Calculated properties

| Compound | System | Method | Remark | Result |
|---|---|---|---|---|
| corundum (alumina) | Cu atom occupying an Al lattice site, charge +1, spin 1/2, about C1 symmetry, nucleus: Cu with 6 O at 1.86 to 1.99 Å, part of the defect and with the most spin | DD-PBE0 on HSE06 geometries | not checked against measurements | quadrupole coupling eQVzz/h of ⁶³Cu -54.0 MHz |
| single-atom In on a suspended graphene sheet with a 4O-substituted divacancy rim | transition-state structure for through-plane migration across the sheet | r2SCAN+rVV10 | - | deformation energy of the sheet 3.87 eV |
| MeCHO adsorbed on bare RuO2(110) | adsorbed without dissociation, 0.85/nm² | r2SCAN+rVV10 | the slab's magnetism is unchecked; the slab's magnetism is probably much exaggerated | shortest bond from adsorbate O to surface Ru 1.92 Å; shortest bond from adsorbate C to surface O 1.45 Å; largest change in C-O bond length on adsorption 0.196 Å; largest change in C-C bond length on adsorption 0.016 Å; largest change in C-H bond length on adsorption -0.013 Å |
| electron-induced heterolytic cleavage PtCl4 → PtCl3⁺ + Cl⁻ in the gas phase | - | B2GP-PLYP-D3(BJ)//ωB97X-D3(BJ) | not checked against measurements | thermochemical threshold energy at 0 K 8.11 eV |